First-principles data

HSEsol run on Mg2Sc2Pd5Pt7 (I-42m) finished: volume = 15.0 Å³ per atom
MACE-MPA-0 (machine-learned potential) run on La₂BiTe (R-3m) finished: lowest optical phonon at the zone centre (negative if imaginary) = 85.57 cm⁻¹
EAM (force field) run on CoPt₄Cu₅ (P-1) finished: shear modulus (Hill average) = 48.02 GPa, Young's modulus (Hill average) = 132.3 GPa, Poisson's ratio (Hill average) = 0.378, longitudinal speed of sound in a polycrystal = 3.967 km/s, transverse speed of sound in a polycrystal = 1.760 km/s, elastic Debye temperature = 255.5 K
GGA-PBEsol run on Co₂Pt₄CuAl(0 1 0) (Cm), thickness t = 6.8 Å finished: density of states within about 0.2 eV of the Fermi level = 1.114 states/eV per atom, spin polarisation near the Fermi level = -47.00 %, largest spin moment on one atom = 1.945 μB
HISS run on SrAg2Te2 (C2/c), (001) surface, 6.8 Å film finished: ionization potential = 5.24 eV
GGA-PBEsol run on LaYGa₂ (P4/mmm) finished: calculated band gap = 0.00 eV
GGA-PBEsol run on Rh₃Zn₂Al (Cmmm) finished: calculated band gap = 0.00 eV
GGA-PBEsol run on In₂SnMoO₈(0 1 0) (Cmmm), thickness t = 10.4 Å finished: electron affinity = 6.01 eV
HSE run on IrPt₁₁Ag₄ (Ama2), widely separated impurity pair (remark: doubtful: it includes the strain energy of another functional's geometry) finished: interaction energy of the pair (negative for attraction) = 0.042 eV
GGA-PBEsol run on MgMnP(1 0 0) (P4/nmm), thickness t = 3.7 Å finished: surface energy = 1.48 J/m²
GGA-PBEsol run on ordered InTe₀.₂₅S₀.₇₅ (Fmm2) finished: energy of formation = -0.37 eV per atom
GGA-PBEsol run on YB₂C (Pbam), B-site P (P_B) (next to 1 B and 2 C), 1 out of 16 finished: substitution energy = 1.25 eV
HSE run on BaLaCuO₄ (I4mm), Cu-site Cd (Cd_Cu), 1 out of 5 (remark: doubtful: the average over energy may be far from the value at the Fermi level itself, and can even change the other way) finished: density of states within about 0.4 eV of the Fermi level = 0.166 states/eV per atom
HSE run on Ca₅Ge₃O₁₁ (P-1) finished: energy of formation = -2.57 eV per atom
PET-OMat-S (machine-learned potential) run on PtAu₅Sn₆Sb₆ (R3), near configuration (remark: doubtful: the cells may differ in a second way, such as a distortion that only some of them made, so their differences needn't come from the stated change) finished: interaction energy of the pair (negative for attraction) = 0.131 eV
HSE run on δ-WN, N-site B (B_N), with 5.56% boron finished: density of states within about 0.4 eV of the Fermi level = 0.370 states/eV per atom
SOGGA run on MgAgCl3 (R-3), (11-20) surface, 6.5 Å film (remark: doubtful: it includes the strain energy of another functional's geometry) finished: surface energy = 0.21 J/m²
v2-sregTM run on ordered Hf₁.₅Zr₀.₅MoGe₂ (Amm2) finished: density of states within about 0.4 eV of the Fermi level = 0.339 states/eV per atom
vdW-DF-cx run on SrNiAl₂ (R3m) finished: calculated band gap = 0.00 eV
GGA-PBEsol run on Ti₂WGe₂(1 0 1) (P4/mbm), thickness t = 12.3 Å finished: work function = 4.05 eV
rev-vdW-DF2 run on Ta₂MoS₅Se, two-dimensional crystal (remark: doubtful) finished: work function = 5.99 eV
LDA run on Nb₃Rh(1 1 0) (Fm-3m), thickness t = 9.0 Å (remark: doubtful: it includes the strain energy of another functional's geometry) finished: surface energy = 2.56 J/m²
HSE run on Mg₂Pb₂SnS₅ (C2/m), Mg-site Na (Na_Mg), 1 out of 6 finished: calculated widest gap near the Fermi level = 0.646 eV, calculated gap between filled and empty levels = 0.000 eV
RPA@r²SCAN run on ordered AgGa₀.₅Al₀.₅O₂ (I-4) (remark: doubtful: it includes the strain energy of another functional's geometry) finished: energy of formation = -1.74 eV per atom
r²SCAN run on NaLiTe(1 0 0) (Pnma), thickness t = 11.4 Å finished: ionization potential = 5.60 eV
PET-OMat-S (machine-learned potential) run on Mn5Si3-type Y₅Si₃, Si-site Sn (Sn_Si), 1 out of 12 finished: substitution energy = -0.01 eV
r²SCAN run on ordered Mg₀.₂Cd₀.₈Se, slab model of the (010) surface, roughly 9 Å in thickness, corresponding to a {110} face of the cubic parent finished: ionization potential = 6.08 eV
r²SCAN run on Rh₃Mg₂Ga (P4/mmm) finished: density of states within about 0.4 eV of the Fermi level = 0.397 states/eV per atom
r²SCAN run on fcc Ni(1 1 1), thickness t = 14.0 Å finished: density of states within about 0.2 eV of the Fermi level = 1.124 states/eV per atom, spin polarisation near the Fermi level = -73.84 %, largest spin moment on one atom = 0.798 μB
r²SCAN+SOC run on Hf2Ta2WC5 (R-3m) finished: density of states within about 0.4 eV of the Fermi level = 0.284 states/eV per atom
HSE run on W5Mo (P4/mmm) finished: calculated band gap = 0.00 eV
r²SCAN run on CaZrNi₂Sb₂(11-20) (R3m), thickness t = 8.7 Å finished: ionization potential = 3.79 eV